Computed values

Formula	Space group	System	Method	Remark	Result
rutile TiO2	-	Pd atom occupying a Ti lattice site, charge -2, spin 1, about D2h symmetry	HSE06 hybrid DFT	-	summed spin population Σρ(O) 0.46 electrons; summed spin population Σρ(Pd) 1.35 electrons; summed spin population Σρ(Ti) 0.19 electrons
amorphous In-Ga-Zn oxide (In:Ga:Zn = 3:2:1)	-	Ga atom (with a share of the trapped electrons; neighbours O at 1.81, 1.88 and 1.89 Å; nearest metal Zn at 2.70 Å; 3.35 Å from the defect) at interstitial H (charge -1; as a hydroxyl; nearest metals Zn at 2.2 Å, Zn at 2.4 Å, Zn at 2.5 Å, In at 3.0 Å and In at 3.1 Å)	HSE06 ΔSCF on r²SCAN geometries	not checked against measurements; a learned potential made the glass; the structure isn't a minimum in HSE06; it may ionize in a larger cell; metals trap two of the electrons, and in HSE06 such forms are almost never as stable as charge +1; without the cell's charged background, about 0.2 eV higher per unit of positive charge	Ga 2p binding energy relative to the average for gallium in the defect-free film -0.49 eV
HfZrO4	Pc	Ga on Hf's site next to W on Hf's site, polar orthorhombic phase, Hf and Zr in alternate (001) planes, charge -1, spin 1, about C1 symmetry, nucleus: O with 1 Ga at 2.07 Å, 1 W at 2.17 Å and 2 Zr at 2.17 to 2.31 Å, 2.17 Å from the atom with the most spin	HSE06 hybrid DFT	-	¹⁷O A_iso -1.05 MHz; A_dip(¹⁷O) (A∥ = A_iso + 2A_dip) -2.35 MHz; ¹⁷O nuclear quadrupole coupling e²Qq/h -1.95 MHz; EFG asymmetry (V_xx − V_yy)/V_zz 0.41; site spin magnetisation (Voronoi-cell integration) 0.044 electrons; site-projected net spin of p character (PAW sphere) 0.008 electrons
Ge	-	substitutional Pt dopant, at the measured lattice, charge -1, spin 1/2, about Cs symmetry, nucleus: Ge with 4 Ge at 2.45 Å, 6.26 Å from the atom with the most spin, mean of 2 alike	DD-PBE0 on HSE06 geometries	sensitive to the k-mesh; rough, as it's sensitive to the k-mesh; the isotropic part lacks core polarization	a_iso(⁷³Ge) -5.50 MHz; anisotropic ⁷³Ge hyperfine coupling constant b (A∥ = a + 2b) -0.63 MHz